Calculated properties

At the HSE06-D3(BJ)//r2SCAN+rVV10 level, the reaction O-H* + HfCl4 → O-HfCl3* + HCl (first ligand exchange) on m-HfO2(001) surface hydroxylated with 7.6 bridge-bonded OH per nm² (slab model with a 1.06 nm² lateral cell) (remark: r2SCAN+rVV10 missed its lab check on barriers; a higher saddle may lie on the way; a lower path may exist; the saddle covers only a later part of the step; the saddle covers only part of the step) shows a reverse barrier (from the adsorbed products) of 0.66 eV.
According to r2SCAN+rVV10, the reaction O-H* + Sn(NMe2)4 → O-Sn(NMe2)3* + HNMe2 (first ligand exchange) on hydroxylated anatase TiO2(001), with 4.7 terminal OH per nm² (1.28 nm² cell) (remark: this method missed its lab check on barriers; a barrierless path may exist; a higher saddle may lie on the way; other bonds change too; the saddle covers only a later part of the step; the saddle covers only part of the step) has a reverse barrier (from the adsorbed products) of 0.62 eV.
According to r2SCAN+rVV10, a Si dangling bond (backed by three Si, a centre of the Pb family) near the interface of SiO2 on fully strained Si0.75Ge0.25(110) (a_∥ = a_Si) (0.7 Å into the Si0.75Ge0.25 from interface 2, total charge 0, reaction: Si• + H2O → Si-OH + H) (remark: one path at one site in one model; the bonds that change differ from those named; the released atom ends up bonded, not free; the products have a lower arrangement; not checked against measurements) has a reverse barrier of 0.61 eV.
At the LC-ωPBE level, a Ga dangling bond (backed by three N) near the interface of SiO2 on the polar faces of GaN (0.7 Å into the GaN from interface 1, the Ga face, (0001), of GaN against SiO2, total charge 0, reaction: among the atoms of Ga• + HF, a step that breaks N-Ga, Ga-F and O-H and forms Ga-H, Ga-F and Ga-O) (remark: one path at one site in one model; a more direct path may be much lower; the climb out of an intermediate well exceeds this barrier; more than one step, with one saddle converged; not checked against measurements) shows a reverse barrier of 0.68 eV.